Nb4SbSe8 (001) surface (space group F-43m), 10.6 Å film / vdW-DF2 / work function 5.1 eV
ZrV2B2 (space group I4/mmm), (100) surface, 5.1 Å film / GGA-PBEsol / work function 4.1 eV